{"formula": "La4C2Se", "sg": "R-3m", "xc": "r2SCAN+rVV10", "mean Bader basin volume (La) [Å³]": 28.5, "mean Bader basin volume (C) [Å³]": 20.6, "mean Bader basin volume (Se) [Å³]": 30.2}
{"formula": "orthorhombic SrNi4C2", "sg": "Cmmm", "xc": "r2SCAN", "mean Bader basin volume (Sr) [Å³]": 17.6, "mean Bader basin volume (Ni) [Å³]": 10.8, "mean Bader basin volume (C) [Å³]": 12.4}